- HfSnS4 (space group C2/m, no. 12): PBE+D3(BJ) E_f -1.1 eV atom⁻¹
- La2PtO4 (space group I4/mmm, no. 139): GGA-PBE (remark: doubtful: it includes the strain energy of another functional's geometry) E_f -2.5 eV atom⁻¹
- CaCoNiSb2 (space group I-4m2, no. 119): MACE-MPA-0 (machine-learned potential) E_f -0.4 eV atom⁻¹
- Sn2GeSi (space group Pmm2, no. 25): GGA-PBE (remark: doubtful: it includes the strain energy of another functional's geometry) E_f 0.1 eV atom⁻¹
- GeBiSbS4 (space group I-4m2): GGA-PBE (remark: doubtful: it includes the strain energy of another functional's geometry) E_f -0.2 eV atom⁻¹
- Eu2CrMnAs4 (space group Imm2, no. 44): PET-OMat-S (machine-learned potential) E_f -0.7 eV atom⁻¹
- Mn2NCl (space group P3m1, no. 156): GGA-PBEsol (remark: doubtful) E_f -0.4 eV atom⁻¹
- GaB2N2Sb (space group P3m1): DFT-LDA E_f 0.0 eV atom⁻¹
- P2Se3 (space group P2_1/c, no. 14): revPBE+D3(BJ) (remark: doubtful: it includes the strain energy of another functional's geometry) E_f 0.1 eV atom⁻¹
- Sn5C7Si4 (space group P3m1): GGA-PBEsol E_f 0.8 eV atom⁻¹
- Ag2In2SeS3 (space group C2, no. 5): r2SCAN+D3(BJ)-ATM E_f -0.6 eV atom⁻¹
- CuMn2BiSe4 (space group Cm, no. 8): DFT-LDA (remark: doubtful: it includes the strain energy of another functional's geometry) E_f -0.1 eV atom⁻¹